- ordered BiSbSe0.5S0.5Te2 [Cm], 2D sheet, 3 layers: PBE+D3(BJ) mean distance to the nearest neighbour 2.937 Å, height between the outermost atoms 26.98 Å, mean spacing of the layers 9.808 Å
- ordered PtSSe0.5Te0.5(010) [Cm], 5.6 Å film: DFT-LDA mean distance to the nearest neighbour 2.377 Å, distance between the film's outermost nuclei 3.661 Å, shortest distance between two atoms 2.262 Å
- SnSi4CGe4(100) [Imm2], 5.7 Å film: GGA-PBE mean distance to the nearest neighbour 2.264 Å, distance between the film's outermost nuclei 5.087 Å, shortest distance between two atoms 1.427 Å
- GdScSi2(110) [Amm2], 8.4 Å film: GGA-PBE mean distance to the nearest neighbour 2.622 Å, distance between the film's outermost nuclei 7.027 Å, shortest distance between two atoms 2.408 Å
- W4S3O5 [Cm], 2D sheet, 2 layers: PBE+D3(BJ) mean distance to the nearest neighbour 2.125 Å, height between the outermost atoms 9.259 Å, mean spacing of the layers 5.860 Å
- zinc-blende AlP [F-43m], (110) surface, 15.5 Å film: GGA-PBEsol mean distance to the nearest neighbour 2.348 Å, distance between the film's outermost nuclei 13.91 Å, shortest distance between two atoms 2.320 Å
- Janus SnSSe, 2D sheet, 2 layers: PBE+D3(BJ) mean distance to the nearest neighbour 2.642 Å, height between the outermost atoms 9.001 Å, mean spacing of the layers 5.921 Å
- ordered Sc0.5In0.5N(010) [C2/m], 6.5 Å film: GGA-PBE mean distance to the nearest neighbour 2.130 Å, distance between the film's outermost nuclei 5.037 Å, shortest distance between two atoms 2.032 Å
- alpha-gadolinium dicarbide(110), 5.2 Å film: GGA-PBEsol (remark: not the ground state) mean distance to the nearest neighbour 1.688 Å, distance between the film's outermost nuclei 2.667 Å, shortest distance between two atoms 1.301 Å
- fluorite-type cobalt disilicide(111), 6.2 Å film: GGA-PBEsol mean distance to the nearest neighbour 2.284 Å, distance between the film's outermost nuclei 4.442 Å, shortest distance between two atoms 2.276 Å
- B20 RuGe [P213], (001) surface, 12.2 Å film: GGA-PBE mean distance to the nearest neighbour 2.474 Å, distance between the film's outermost nuclei 10.62 Å, shortest distance between two atoms 2.458 Å
- trigonal dititanium carbide(11-20) [R-3m], 6.2 Å film: GGA-PBE mean distance to the nearest neighbour 2.045 Å, distance between the film's outermost nuclei 4.595 Å, shortest distance between two atoms 2.004 Å
- CrB-type vanadium monoboride(001) [Cmcm], 5.9 Å film: GGA-PBE mean distance to the nearest neighbour 1.960 Å, distance between the film's outermost nuclei 4.351 Å, shortest distance between two atoms 1.739 Å
- Cr2NCl(11-20) [P3m1], 6.3 Å film: GGA-PBEsol (remark: doubtful) mean distance to the nearest neighbour 1.908 Å, distance between the film's outermost nuclei 6.687 Å, shortest distance between two atoms 1.703 Å
- LuAgSe2(001) [P212121], 13.4 Å film: r²SCAN mean distance to the nearest neighbour 2.642 Å, distance between the film's outermost nuclei 13.20 Å, shortest distance between two atoms 2.517 Å
- molybdic oxide-II, 2D sheet, 2 layers: rev-vdW-DF2 mean distance to the nearest neighbour 1.769 Å, height between the outermost atoms 13.49 Å, mean spacing of the layers 7.184 Å
- PdNiGe2(010) [Pmn21], 11.2 Å film: GGA-PBE mean distance to the nearest neighbour 2.442 Å, distance between the film's outermost nuclei 10.26 Å, shortest distance between two atoms 2.387 Å
- ordered PbSe0.6Te0.4(110) [C2/m], 8.3 Å film: GGA-PBEsol mean distance to the nearest neighbour 2.907 Å, distance between the film's outermost nuclei 7.742 Å, shortest distance between two atoms 2.770 Å
- V3B2(100) [P4/mbm], 8.5 Å film: r²SCAN mean distance to the nearest neighbour 2.030 Å, distance between the film's outermost nuclei 7.444 Å, shortest distance between two atoms 1.727 Å
- ordered PtGe0.5Si0.5(010) [P21/m], 7.3 Å film: GGA-PBEsol mean distance to the nearest neighbour 2.397 Å, distance between the film's outermost nuclei 5.883 Å, shortest distance between two atoms 2.348 Å
- ZrPtSi2 [Pmn21], (100) surface, 8.1 Å film: DFT-LDA mean distance to the nearest neighbour 2.518 Å, distance between the film's outermost nuclei 6.251 Å, shortest distance between two atoms 2.442 Å
- zincblende aluminium nitride(110), 6.2 Å film: GGA-PBEsol mean distance to the nearest neighbour 1.825 Å, distance between the film's outermost nuclei 4.627 Å, shortest distance between two atoms 1.789 Å
- gallium monotelluride [R3m], 2D sheet, 1 layer: PBE+D3(BJ) mean distance to the nearest neighbour 2.565 Å, height between the outermost atoms 5.019 Å, lattice constant a 4.075 Å
- δ′-NbN [P63/mmc], (10-10) surface, 7.5 Å film: r²SCAN mean distance to the nearest neighbour 2.163 Å, distance between the film's outermost nuclei 6.295 Å, shortest distance between two atoms 2.111 Å
- iron monoboride(110) [I41/amd], 4.1 Å film: GGA-PBEsol mean distance to the nearest neighbour 1.882 Å, distance between the film's outermost nuclei 2.895 Å, shortest distance between two atoms 1.727 Å
- RuIr(11-20) [P-6m2], 5.4 Å film: GGA-PBEsol mean distance to the nearest neighbour 2.552 Å, distance between the film's outermost nuclei 3.828 Å, shortest distance between two atoms 2.543 Å
- CuNiTe2(10-10) [P-3m1], 3.6 Å film: GGA-PBE mean distance to the nearest neighbour 2.622 Å, distance between the film's outermost nuclei 2.100 Å, shortest distance between two atoms 2.609 Å
- tin monocarbide(001) [Pnnm], 7.1 Å film: GGA-PBEsol mean distance to the nearest neighbour 1.812 Å, distance between the film's outermost nuclei 5.950 Å, shortest distance between two atoms 1.314 Å
- ordered Mg0.8Cd0.2Se(11-20) [R3m], 6.4 Å film: GGA-PBE mean distance to the nearest neighbour 2.549 Å, distance between the film's outermost nuclei 4.759 Å, shortest distance between two atoms 2.513 Å
- Sc5InN6(010) [Cmmm], 13.7 Å film: GGA-PBE mean distance to the nearest neighbour 2.217 Å, distance between the film's outermost nuclei 11.59 Å, shortest distance between two atoms 2.167 Å
- ZrSnSSe3 [Cm], 2D sheet, 2 layers: PBE+D3(BJ) mean distance to the nearest neighbour 2.633 Å, height between the outermost atoms 9.461 Å, mean spacing of the layers 6.066 Å
- RuNiGe2(110) [P4/mmm], 6.4 Å film: GGA-PBEsol mean distance to the nearest neighbour 2.504 Å, distance between the film's outermost nuclei 4.505 Å, shortest distance between two atoms 2.419 Å